First-principles data

Crystal	Case	Method	Remark	Weakest principal silicon-29 hyperfine coupling [MHz]	²⁹Si hyperfine parameter A_2 (principal values ordered by magnitude) [MHz]	Largest-magnitude principal component of A(²⁹Si) [MHz]
silicon	defect pair of a substitutional aluminum atom and a substitutional nitrogen atom (Al_{Si}–N_{Si}), charge -1, spin 1/2, about Cs symmetry, nucleus: Si with 4 Si at 2.35 to 2.36 Å, 3.75 Å from the atom with the most spin, mean of 2 alike	HSE06	the isotropic part lacks core polarization	-31.4	-32.9	-43.9